r²SCAN, with independent particles predicts that Cu<sub>2</sub>CaO<sub>4</sub> (I4<sub>1</sub>/a) (gap: own, wavelength: 365, period: 100, width: 30, height: 150) has a Re(ñ) of the film at 365 nm of 1.85 and a film extinction coefficient at 365 nm of 2.21.
G0W0@r²SCAN predicts that Bi<sub>2</sub>CoTi<sub>6</sub> (P-62m) (start: r²SCAN) has an inelastic lifetime τ of 2 eV electrons in the G0W0 approximation of 3.5 fs, an electron IMFP at 2 eV (G0W0) of 0.5 nm, a τ<sub>h</sub> at 2 eV (G₀W₀) of 4.2 fs, a hole IMFP at 2 eV (G0W0) of 0.8 nm and an electron IMFP at 5 eV (G0W0) of 0.3 nm.
GW (G0W0@HSE06) gives GaCuSi<sub>2</sub>As<sub>4</sub> (I-42m) (start: HSE06) a theoretical band gap E<sub>g</sub> of 0.73 eV.
DFT (r2SCAN) predicts that β-ZrNBr has a crystallographic density D<sub>x</sub> of 5.27 g/cm^3, an energy above the convex hull of competing phases of -183 meV/atom and a cohesive energy of 5.84 eV per atom.